| formula | case | method | remark | Bader charge on Zn [e] | total Bader charge of the ligands [e] | outward atomic displacement of Zn [angstrom] | d_min(Zn–surface) [angstrom] | remaining surface coordination of the Zn atom, ligands excluded |
|---|---|---|---|---|---|---|---|---|
| ZnF₂ (110) | top Zn atom (originally bonded to 5 F) carrying 2 NMe3, surface area of 1.65 nm² per cell | r²SCAN+rVV10 | a state may be metastable | 1.37 | 0.32 | 2.45 | 1.95 | 3 |